Simulation summary

CdPb2O2At2 (C2/m) by r²SCAN+rVV10 => closest Cd–O contact distance 2.18 Å, closest Pb–O contact distance 2.29 Å, closest Cd–At contact distance 3.15 Å
Li2PdAl (F-43m) by DFT (r2SCAN) => closest Li–Al contact distance 2.63 Å, Li–Li nearest-neighbor distance 2.63 Å, closest Li–Pd contact distance 2.63 Å
stannite Cu2CoGeSe4 by DFT (r2SCAN) => closest Cu–Se contact distance 2.39 Å, closest Co–Se contact distance 2.42 Å, closest Ge–Se contact distance 2.42 Å
MnCoB (Fmmm, #69) by DFT (r2SCAN) => B–B nearest-neighbor distance 2.10 Å, closest Co–B contact distance 2.16 Å, closest Mn–B contact distance 2.20 Å